Calculated properties

RPBE run on Mn diffusion along the coincidence interface of Rh(111) with β-Si3N4(0001), matched at 25:3 surface cells, rotated by 30°, Si3N4 strained by 2% and 2% (remark: the same calculation in r2SCAN missed its lab check; an idealized interface) finished: energy of substitutional Mn relative to the lowest-energy Mn configuration there = 0.00 eV, energy difference between the substitutional Mn–vacancy pair on Rh sites and the most stable state of Mn there = 0.68 eV, ΔE_int for Mn (interstitial or interstitialcy, relative to the most stable Mn state there) = 0.68 eV